Calculated properties

GaIn4N4As in I-4m2 was studied in r2SCAN, where its density of states N(E) averaged over approximately E_F ± 0.2 eV equals 0.119 states/eV per atom.

Within LAK, VTiN2 in C2/m is found to have a density of states N(E) averaged over approximately E_F ± 0.2 eV of 0.310 states/eV per atom.

USi3 in Pm-3m (under biaxial strain of +0.5% in the (001) plane) was studied in r2SCAN, where its density of states N(E) averaged over approximately E_F ± 0.2 eV equals 0.692 states/eV per atom, its Fermi velocity averaged over the Fermi surface equals 4.517 10⁵ m/s, its E_strained − E_unstrained equals 0.716 meV/atom and its mean in-plane stress σ_∥ (positive = tensile) equals 1.367 GPa.

PdAu in Pm-3m was studied in PBEsol, where its density of states N(E) averaged over approximately E_F ± 0.2 eV equals 0.735 states/eV per atom and its Fermi velocity averaged over the Fermi surface equals 4.392 10⁵ m/s.

Cr2B in I4/mcm (+2% [001] uniaxial strain) was studied in WC, where its density of states N(E) averaged over approximately E_F ± 0.2 eV equals 0.862 states/eV per atom, its E_strained − E_unstrained equals 4.030 meV/atom and its uniaxial stress (tension positive) equals 7.603 GPa.

Within r2SCAN+D3(BJ), V3Se4Te2 in P-6m2 is found to have a density of states N(E) averaged over approximately E_F ± 0.2 eV of 0.194 states/eV per atom, a spin polarization near the Fermi level of 10.51 % and a largest single-site spin moment (m_max) of 1.200 μ_B.

ordered ScSi0.25Ge0.75 in Cm was studied in BEEF-vdW, where its density of states N(E) averaged over approximately E_F ± 0.2 eV equals 0.521 states/eV per atom.

Mn4YBaP4 in P4/mmm (under 3 GPa) was studied in PBEsol, where its density of states N(E) averaged over approximately E_F ± 0.2 eV equals 0.754 states/eV per atom, its spin polarization near the Fermi level equals -29.19 %, its largest single-site spin moment (m_max) equals 1.319 μ_B, its magnetocrystalline anisotropy energy E_MCA (positive favors an easy axis) equals 0.087 meV/atom, its magnetocrystalline anisotropy energy per unit volume (positive values favor an easy axis) equals 0.897 MJ/m³ and its atomic orbital magnetic moment (most magnetic element) equals 0.013 μ_B.